rev-vdW-DF2//r2SCAN+rVV10 gives the etch step HCl(g) → Cl (on 1 Si) + H (on 1 Co and 1 Si) (HCl breaking its H-Cl bond) on bare CoSi2(111) with Si-Co-Si trilayer termination (1.10 nm² cell) (remark: not checked against measurements) a ΔE_ads before reaction (negative if bound) of -0.21 eV and a ΔE_rxn (separated reactants → product) of -1.38 eV. PBE0-D3(BJ)//ωB97X-D3(BJ) gives gaseous TiF2(NMe2)⁻ (triplet, anion of: (dimethylamido)difluorotitanium) (remark: a ground state's spin is unsure) a singlet–triplet electronic energy gap (E_S − E_T) of 0.22 eV. r2SCAN gives Ge-doped GaN (P63mc, 2.78% of N sites substituted, 1.2×10²¹ cm⁻³) (periodic array of neutral dopants, at the undoped r2SCAN lattice, no spin-orbit coupling) (remark: not checked against measurements; the valence band edge is ill-defined) a theoretical mean energy of the lowest minority-spin impurity band in the gap (above the valence band edge) of 0.86 eV, a theoretical bottom of the lowest minority-spin impurity band in the gap (above the valence band edge) of 0.67 eV, a theoretical top of the lowest minority-spin impurity band in the gap (above the valence band edge) of 1.51 eV, a filling fraction of the lowest-lying minority-spin impurity band within the gap of 94 %, a share on Ge of the lowest minority-spin impurity band in the gap of 30 % and a proportion of the lowest in-gap impurity band localised on the neighbours of Ge (minority spin) of 26 %. LDA on r2SCAN+rVV10 geometries predicts that an unsupported (100) nanosheet comprising 6 cationic layers of m-Hf0.5Zr0.5O2 (P21/c) (Hf and Zr in alternate planes, with 1 HCl taken up on each face per 27 Å² cell) (remark: not checked against measurements; sensitive to the arrangement of H) has an absolute value of the vacuum-level discontinuity across the film of 0.03 eV. HSE06 gives Ni1 Sb3 (#204) (r2SCAN structure) an areal ballistic conductance for transport normal to the (001) plane of 0.410 ×10¹⁵ S/m², an areal ballistic conductance for transport normal to the (110) plane of 0.439 ×10¹⁵ S/m² and an areal ballistic conductance for transport normal to the (111) plane of 0.447 ×10¹⁵ S/m². ωB97M-V//ωB97X-D3(BJ) gives the gas-phase dissociation GaBr3(thf)⁻ (in loosely held pieces) → GaBr3⁻ + THF (thf: tetrahydrofuran) (remark: not checked against measurements) a D(0 K) of 0.29 eV. r2SCAN gives an O atom (bonded to 3 In and 1 Zn; 2.68 Å from the defect) at interstitial H (charge -1; as H on metal; nearest metals In at 1.9 Å, Zn at 2.0 Å, In at 2.0 Å, Ga at 3.2 Å and In at 3.5 Å) in amorphous In-Ga-Zn-O (In:Ga:Zn = 4:1:1) (remark: such values missed their lab check; a learned potential made the glass; usually not the lowest form at this charge) a ¹⁷O quadrupolar coupling constant C_Q of 2.65 MHz and a quadrupolar asymmetry parameter η_Q of 0.26. ωB97M-V//ωB97X-D3(BJ) predicts that an intermediate of the gas-phase ligand exchange Pt(MeCp)(CH3)3 + AlCl3 → Pt(CH3)3Cl + Al(MeCp)Cl2 (singlet, with both the old and the new bonds) (remark: not checked against measurements) has an enthalpy minus the summed enthalpies of the isolated reactants, all at 298 K of -88.9 kJ/mol. HSE06 (partly with r2SCAN force constants) + T-matrix and Boltzmann transport gives interstitial Zn in 4H-SiC (P63mc) (4H polytype, charge +2, no free-carrier scattering, 1e20 defects/cm³) (remark: the same calculation in r2SCAN missed its lab check on dopants that give free carriers; the defect's scattering is probably a little low) an average phonon-defect scattering rate at 2 THz of 0.58 ns⁻¹, an average phonon-defect scattering rate at 3 THz of 4.4 ns⁻¹, an average phonon-defect scattering rate at 4 THz of 30 ns⁻¹, an average phonon-defect scattering rate at 6 THz of 310 ns⁻¹, an average phonon-defect scattering rate at 8 THz of 100 ns⁻¹ and an average phonon-defect scattering rate at 12 THz of 140 ns⁻¹. HSE06 predicts that tetragonal (P42/nmc) Hf0.5Zr0.5O2 with La on 12.5% of the cation sites, Si on 6.25% of the cation sites and compensating vacancies on 3.12% of the O sites (stress-free, one quasi-random Hf13Zr13La4Si2O62 cell) (remark: not checked against measurements; the tetragonal cell is distorted, and is tetragonal only on average) has a minimum pseudocubic lattice parameter of 5.142 Å, a b_pc (a_pc ≤ b_pc ≤ c_pc) of 5.194 Å and a max(a_pc, b_pc, c_pc) of 5.198 Å. PBEsol predicts that the band of the bend of SiH bonded to three Si (4 modes per cell) at the reacting site before the step PH3(g) → PH2* + H* (at two bonded surface atoms (bare Si and bare Si)) on otherwise H-covered Si(110) (1.3 nm² cell) (remark: not checked against measurements; rough, from few k-points) has an integrated IR absorption intensity per cell, summed over both in-plane polarisations of 1100 km/mol. r2SCAN gives an In atom (with a share of the trapped electrons; neighbours O at 2.12, 2.13, 2.15 and 2.35 Å; nearest metal Zn at 3.00 Å; 2.68 Å from the defect) at interstitial H (charge -1; as a hydroxyl; nearest metals In at 2.6 Å, In at 2.7 Å, In at 2.7 Å, In at 2.8 Å and In at 2.9 Å) in amorphous In-Ga-Zn oxide (In:Ga:Zn = 10:1:1) (remark: a learned potential made the glass; it may ionize in a larger cell; metals trap two of the electrons, and in HSE06 such forms are almost never as stable as charge +1) a defect-induced increase in the s-electron population of the atom's sphere of 0.07.